DFT results

Calculations on the (10-10) surface of Zr3SnN2 (P63/mmc) with RPBE (remark: on (10−10), next to Sn and Zr) yield a dissociation barrier of adsorbed N2 (RPBE) of 1.92 eV, a dissociative adsorption barrier of gas-phase N2 (RPBE) of 1.35 eV and a RPBE energy of the N2 dissociation transition state relative to the gas-phase molecule and clean surface of 1.353 eV.